Within r2SCAN, RbBe2P3O10 (C2/c, no. 15) is found to have an electron DOS effective mass of 0.54 m_0, an effective density of states in the conduction band at 300 K of 1e+19 cm^-3, an energy separation between the two lowest conduction bands of 1.92 eV, a hole effective mass m_h* of 30 m_0, a density of states effective mass of holes of 20 m_0 and an effective density of states for holes at T = 300 K of 2.2e+21 cm^-3.
Within r2SCAN+U, NiPt2O6 (P-31m, no. 162) is found to have a total magnetic moment per atom of 0.44 μ_B/atom.
Within r2SCAN, Na4MnPu3S8 (R-3m, no. 166) is found to have a normalized first moment of the occupied S 3p projected density of states about E_F of -2.89 eV.
Within r2SCAN, BaAlGe (P213) is found to have a V_zz at the Ba nucleus of 2.61 ×10²¹ V/m², a Ba-site field-gradient asymmetry parameter of 0.20, a Ba NQCC (absolute value) of 14.9 MHz, a highest NQR transition frequency for Ba of 7.51 MHz, a V_zz at the Al nucleus of 1.31 ×10²¹ V/m² and an Al-site field-gradient asymmetry parameter of 0.18.